First-principles data

According to DFT-PBEsol, a (100) slab of CrCo5 (C2/m) (11.0 Å thick) (remark: doubtful) has an avg. NN distance rNN of 2.386 Å, a geometric slab thickness excluding atomic radii of 9.608 Å and a shortest interatomic contact of 2.350 Å.
According to DFT-r2SCAN, a (110) slab of ordered Ba0.5Sr0.25Ca0.25 (F-43m) (16.6 Å thick) has an avg. NN distance rNN of 4.077 Å, a geometric slab thickness excluding atomic radii of 13.68 Å and a shortest interatomic contact of 3.964 Å.
According to rVV10, a 2D slab of SbSeCl (P21/m) (number of layers: 1) has an avg. NN distance rNN of 2.813 Å, a height difference Δz between the highest and lowest atoms of 3.462 Å, a length of lattice vector a of 4.050 Å and a lattice constant b of 6.985 Å.
At the DFT-r2SCAN level, a (100) slab of YScAs (P4/nmm) (8.1 Å thick) shows an avg. NN distance rNN of 2.848 Å, a geometric slab thickness excluding atomic radii of 6.630 Å and a shortest interatomic contact of 2.775 Å.